F_O in a-InGaZnO4 (cooling rate 270 K/ps), O site, original bond lengths 1.93 Å (Zn), 2.06 Å (In), 2.13 Å (In), Fermi energy at the CBM, relative to ½F2 and ½O2 by HSE06 (relaxed in HSE06) (remark: a learned potential made the glass; not checked against measurements; one site in one model) => formation energy (charge +1) -1.49 eV, formation energy (charge -1) 0.59 eV
the aqueous cleavage of the Si-O bond of Si(OH)3-OSi(OSiH3)3 (a cluster model of SiO2) by HF, 3 further explicit waters, etchant at 1 mol/L, an alternative to the lowest path found, associative path by r2SCAN-D4/SMD//B3LYP-D4 (remark: this method missed its lab check) => Gibbs energy barrier at 25 °C (largest rise from the reactants or any minimum reached first) 55.0 kJ/mol
clean RuAl(110), C atom (in C10H9Co2O4; bonded to O and Co, and to 2 Ru and Al of the surface) of reacted dicobalt hexacarbonyl tert-butylacetylene (split into C10H9Co2O4 (on Al and Ru), 2 × CO (on Ru) and H (on Ru)), areal coverage of 1.00 per square nanometer by RPBE ΔSCF on r2SCAN+rVV10 geometries (remark: its lab check passed, but had no case like this; other products may be lower) => core-level C 1s binding energy (from the Fermi level, calibrated to one measured line) 285.39 eV
a (101) superlattice of rutile TiO2 and HfO2, 1 and 1 cation planes in turn, stress-free, space group Pc, the ideal rutile cell's axes, single domain at 0 K and fixed strain by r2SCAN+rVV10 with PBEsol's Born charges and ε∞ (remark: this method missed its lab check; the cell is polar, so this may be a frozen ferroelectric's response; undoped rutile TiO2 comes out much too soft) => permittivity between fields of ±1 MV/cm (normal to the layers) 47.3, polarization induced by 1 MV/cm (normal to the layers, in the stiffer sense) 4.10 μC/cm², energy density stored at 1 MV/cm (normal to the layers, in the stiffer sense) 2.04 J/cm³, polarization induced by 1 MV/cm (normal to the layers, in the softer sense) 4.11 μC/cm², energy density stored at 1 MV/cm (normal to the layers, in the softer sense) 2.04 J/cm³
dried amorphous SiO2, with strained, exposed Si and 1.4 free OH per nm², aniline adsorbed, 1.45 nm² cell by rev-vdW-DF2//r2SCAN+rVV10 (remark: not checked against measurements; one patch of a glass that a learned potential made; the slab has a lower form) => molecular adsorption energy (negative if bound) -1.64 eV
Sb 4-atom cluster on the bare (001) face of tetragonal W2N (β-Mo2N-type), energetically best arrangement flat on the substrate by DFT-PBEsol (remark: the surface is metastable, as it has a lower form) => shortest Sb-Sb distance within the cluster 2.79 Å, shortest distance to a surface W atom 2.78 Å, net Bader charge on the cluster -0.73 e, net Hirshfeld spin moment on the cluster 0.0 μB, adhesion energy against the free cluster frozen in this shape (positive if bound) 14.08 eV
a-Si3N4 surface at coverages of 4.3 nm⁻² for F and 4.3 nm⁻² for NH, reaction F* + RuO4 → RuO4F* (bound by one of its O in the place of that F), simulation cell cross-section 1.16 nm² by r2SCAN+rVV10 (remark: not checked against measurements; its edge-sharing tetrahedra may be unusually reactive; one patch of a glass that a learned potential made; the slab has a lower form) => reaction energy (from the separated reactants to the adsorbed products) 0.79 eV
amorphous In-Ga-O with In:Ga = 3:1, In atom (bonded to 6 O; 3.84 Å from the defect) at interstitial H (charge -1; as H on metal; nearest metals Ga at 1.5 Å, In at 2.3 Å, In at 2.5 Å, In at 3.3 Å and Ga at 3.4 Å) by DFT-r2SCAN (remark: such values missed their lab check, which had only other elements; a learned potential made the glass; usually not the lowest form at this charge; includes a lasting rearrangement of the glass) => quadrupole coupling C_Q of ¹¹⁵In -130 MHz, field-gradient asymmetry η 0.45
bimolecular gas-phase insertion step SiH2 + Al(CH3)3 → Al(SiH2CH3)(CH3)2 by PBE0-D3(BJ)//ωB97X-D3(BJ) => reaction enthalpy at 298 K -240.4 kJ/mol
tetragonal intermetallic Al3Ta (103) [#139], outer planes as cut: Ta/Al/Al/Al at depths of 0.0/0.6/1.1/1.7 Å, axes: 3.8 × 3.8 × 8.6 Å by optB88-vdW//rev-vdW-DF2 (remark: not checked against measurements) => work function 4.0 eV [experiment: Al3Ta (phase not stated): work function 3 eV (1500 K, approximate)]
the reaction CH3N(C)CH2C(CH)O* → CH3N(C)CH2CO* + CH* on Ni(111) by rev-vdW-DF2 (remark: not checked against measurements) => reaction energy (each species adsorbed separately) -0.01 eV
amorphous In-Zn oxide (In:Zn = 1:3), O atom (bonded to 2 In and 2 Zn; 3.28 Å from the defect) at an O vacancy (charge 0; the missing O was bonded to 1 In and 3 Zn; nearest metals Zn at 1.8 Å, Zn at 1.8 Å, Zn at 1.8 Å, In at 2.2 Å and Zn at 3.1 Å) by DFT-r2SCAN (remark: not checked against measurements; a learned potential made the glass; includes a lasting rearrangement of the glass; with the core hole its sign may differ) => initial-state O 1s binding-energy shift (relative to its element's mean in the defect-free film) -0.05 eV, initial-state O 1s binding-energy shift (relative to the same atom without the defect) 0.02 eV